{"formula": "Mg2Cd3HgTe6", "sg": "P3m1, No. 156", "case": "neutral V_Cd (site 1 of 3), 36-atom cell", "xc": "r²SCAN", "average nearest-neighbor outward relaxation at the defect site [Å]": -0.235, "max. displacement of host atoms [Å]": 0.330}